Fe in R-3m, (0001)-oriented surface, film thickness 3.9 Å by LDA (remark: doubtful: it includes the strain energy of another functional's geometry) -> surface energy 3.25 J/m2; vs experimental value: Fe (phase not stated): mean surface energy 2.1 J/m² (generally measured just below melting point)
Sc4TiO4Se4 in C2/m, (100) surface, 19.7 Å film by HSE06 (remark: doubtful) -> electron affinity 3.82 eV